We ran HSE on a SrMgGe(0 0 1) slab (Pnma) (outermost layer Sr, subsurface Ge, from the bulk band edges) and found that its electron affinity is 1.79 eV.
When Li on Cd's site in CdAlSbTe (R3m) is calculated with r2SCAN+rVV10 with HSE06 band edges, the transition level above valence band (0/-1) is 0.05 eV and the transition level below conduction band (0/-1) is 1.73 eV.
We ran r2SCAN+rVV10 with HSE06 band edges on Se on Cd's site in HgCd3Se4 (P-43m) and found that its unpaired electrons (charge +2) is 0.00, its unpaired electrons (charge +1) is 1 and its unpaired electrons (charge 0) is 0.00.
We ran r²SCAN on the (010) surface of Ca2LuRuO6 (P21/c) (ending in O over O and Ca) and found that its outer atoms move out from slab middle (O) is -0.33 Å.
When a KCrP2S7(1 0 -1) slab (C2) (outermost layer S, subsurface S, P, S, KCrS3, S and P) is calculated with r²SCAN, the moment within spheres of topmost atoms (Cr) is 2.67 μB.
We ran r2SCAN+U on the (111) surface of Cs2KMoF6 (Fm-3m) (ending in half a plane of K over Cs, from the bulk band edges) and found that its electron affinity is -1.10 eV.
When a Ba9In4(1 0 0) slab (I4/m) (outermost layer half a layer of Ba, subsurface In) is calculated with r²SCAN, the outer atoms move out from slab middle (Ba) is -0.07 Å.
We ran r2SCAN with HSE06 band edges on N at the O position in magnesium selenite (MgSeO3) (Pnma) (site 4c at 0.07 0.25 0.82) and found that its zero phonon line (electron capture at charge 0) is 3.40 eV, its relaxation energy (electron capture at charge 0) is 0.83 eV, its mean phonon energy (electron capture at charge 0) is 70 meV, its lower bound on the Huang Rhys factor (electron capture at charge 0) is 11.9, its classical barrier to nonradiative capture (electron capture at charge 0) is 1.99 eV and its emission peak if radiative (electron capture at charge 0) is 2.57 eV.
We ran r2SCAN+rVV10 on the (110) surface of antifluorite Rb2Se (Fm-3m) (ending in Rb2Se over Rb2Se) and found that its surface energy is 0.30 J/m2.
We ran r²SCAN on the (0001) surface of Sc7P3 (P63mc) (ending in 3 Sc over Sc and, on the other side, ending in 3 P over 3 Sc) and found that its mean surface energy is 1.33 J/m² and its mean tensile surface stress averaged over directions is -0.4 N/m.
We ran r2SCAN with HSE06 band edges on Ti on Ta's site in M-type LuTaO4 (C2/c) (in the growth that favours it most) and found that its formation energy with Fermi level in mid gap is -0.28 eV.
We ran r2SCAN with HSE06 band edges on Fe at the Sn position in gamma-tin nitride (site 16d at 0.5 0.5 0.5) (remark: further charges may be stable) and found that its zero phonon line (hole capture at charge 0) is 0.86 eV, its relaxation energy (hole capture at charge 0) is 0.18 eV, its emission peak if radiative (hole capture at charge 0) is 0.67 eV and its emission width at 300 K (hole capture at charge 0) is 0.23 eV.
When Al at the Si position in Ho2Si4CN6 (P2_1/c) (site 4e at 0.18 0.23 0.66) is calculated with r2SCAN with HSE06 band edges (remark: further charges may be stable), the unpaired electrons (charge 0) is 1 and the unpaired electrons (charge -1) is 0.00.
When a BaCaSn2O6(0 1 0) slab (Pmn2_1) (outermost layer 2 O, subsurface BaSn2O, from the bulk band edges) is calculated with HSE, the ionization energy is 6.91 eV.
We ran r2SCAN with HSE06 band edges on Cl at the O position in yttrium carbonate (Y2(CO3)3) (I2_13) (site 12b at 0.48 0 0.25) (remark: further charges may be stable) and found that its transition level above valence band (+1/0) is 4.21 eV, its transition level below conduction band (+1/0) is 3.52 eV, its transition level above valence band (0/-1) is 4.53 eV and its transition level below conduction band (0/-1) is 3.20 eV.
When Tb at the Ba position in Ba5Si2N6 (P2_12_12_1) (site 4a at 0.17 0.74 0.23) is calculated with HSE (remark: further charges may be stable; 4f levels left out), the transition level above valence band (+1/0) is 2.10 eV and the transition level below conduction band (+1/0) is 0.37 eV.